{"compound": "BaAs2Te4", "space_group": "R-3m", "method": "rVV10", "volume [Å³/atom]": 33.2}
{"compound": "Sc6Sn2O", "space_group": "P-3m1", "method": "MACE-MPA-0 (machine-learned potential)", "lowest optical phonon at the zone centre (negative if imaginary) [cm⁻¹]": 106.0}
{"compound": "Ga6P2As3Sb", "space_group": "P-4m2", "system": "+2% (001) biaxial strain", "method": "GFN1-xTB (tight binding)", "remark": "without LO-TO splitting", "top optical phonon [cm-1]": 306}
{"compound": "In3Al2N5", "space_group": "Imm2", "method": "PET-MAD-S 1.6 (machine-learned potential)", "energy of formation [eV/atom]": -0.68}
{"compound": "K2Na2TiTe4", "space_group": "C222", "method": "DFT (LDA)", "remark": "doubtful: it includes the strain energy of another functional's geometry", "energy of formation [eV/atom]": -0.84}
{"compound": "ZrTiN", "space_group": "Cmmm", "method": "DFT (LDA)", "theoretical band gap [eV]": 0.00}
{"compound": "Al3As2P", "space_group": "Imm2", "method": "N12", "energy of formation [eV/atom]": -0.39}
{"compound": "Ta2WCO2", "space_group": "Amm2", "system": "cell parameters taken from Ta2WCN2", "method": "DFT-PBEsol", "theoretical band gap [eV]": 0.00}